Formula, Symmetry, Case, Theory, Remark, ΔE_sub [eV]
Ag2CdSiSe4, I-42m, "Cu-for-Cd substitution (Cu_Cd), 1 in every 4 substituted", DFT-r2SCAN, -, 1.37
ordered PbSe0.5Te0.5, Pm, "As-for-Te substitution (As_Te) (site 2 of 3), 1 in every 6 substituted", DFT-PBEsol, doubtful, 1.03
PtZn7, Fm-3m, "Au-for-Pt substitution (Au_Pt), 1 in every 4 substituted", GAM, doubtful, 1.17
La2STe2, Cmc2_1, "Se-for-Te substitution (Se_Te) (10-fold site), 1 in every 12 substituted", DFT (LDA), doubtful: it includes the strain energy of another functional's geometry, -0.58
Pd2In3, P-3m1, "Hf-for-Pd substitution (Hf_Pd), 1 in every 12 substituted", WC, doubtful: it includes the strain energy of another functional's geometry, 1.86
Au4AgIn3Bi2, P3m1, "Sn-for-Bi substitution (Sn_Bi) (11-fold site), 1 in every 6 substituted", SG4, -, -0.32
InGa2Al3Sb6, Cm, "Si substituting for Ga (site 2 of 2), 1 in 6", BLYP, doubtful: it includes the strain energy of another functional's geometry, 1.02
ordered Sn0.5Ge0.5, P-1, "In-for-Sn substitution (In_Sn) (site 2 of 3), 1 in every 12 substituted", DFT-PBEsol, -, 0.33
YCo2In, Pmma, "Cd-for-In substitution (Cd_In), 1 in every 8 substituted", vdW-DF2, doubtful: it includes the strain energy of another functional's geometry, -0.01
LaCuS2, P2_1/c, "As-for-S substitution (As_S) (3-fold site), 1 in every 16 substituted", DFT-r2SCAN, -, 2.10
SrMg2PtGe, I4mm, "In-for-Mg substitution (In_Mg), 1 in every 10 substituted", DFT-HSE06, -, -0.28
ordered Ba0.5Ca0.5O, Pnma, "Sc-for-Ba substitution (Sc_Ba), 1 in every 8 substituted", r2SCAN+D3(BJ), doubtful: it includes the strain energy of another functional's geometry, 1.16
Y2GeMoO8, I-4, "Si-for-Ge substitution (Si_Ge), 1 in every 4 substituted", DFT-PBEsol, -, -3.03
zircon-type yttrium orthovanadate, -, "K-for-Y substitution (K_Y), 1 in every 6 substituted", DFT-r2SCAN, -, 11.55
CaLaBi6, P4/mmm, "As substituting for Bi (next to 8 Bi and 4 Ca), 1 in 24", DFT (LDA), doubtful: it includes the strain energy of another functional's geometry, 0.09
CZTS (Cu2ZnSnS4), I-4, "Te-for-Zn substitution (Te_Zn), 1 in every 4 substituted", DFT-HSE06, doubtful: it includes the strain energy of another functional's geometry, 4.11